First-principles data

formula & symmetry & case & theory & result \\
\hline
Zn2SeS & Pmn21 & (100) surface, 5.8 Å film & PBEsol & electron affinity 3.52 eV \\
HfZr2N3 & P-3m1 & (10-10) surface, 11.2 Å film & PET-OMAD-S (machine-learned potential) & surface formation energy 2.79 J m-2 \\
Mg2Zn & P-62m & (10-10) surface, 18.5 Å film & PBE & mean nearest-neighbour distance 2.861 angstrom; separation of the film's two opposite outermost atomic planes 17.17 angstrom; separation of the closest pair of atoms 2.724 angstrom \\
Hf2TiS6 & C2/m & sheet, 1 layer & PBEsol & calculated bandgap energy 0.55 eV \\